Calculated properties

Crystal	System	Method	Remark	Cation interlayer distance d_7,8, counted from the positive polar face [Å]
freestanding HfO2 membrane with (101) faces and 8 cation layers, derived from the polar oIII polymorph (Pca2_1)	polarization axis c, -3% applied biaxial strain, adsorbate-free, faces identified by their as-cleaved polarity	r2SCAN+rVV10	not checked against measurements; the film left that phase as it relaxed, and what it became depends on the search	1.849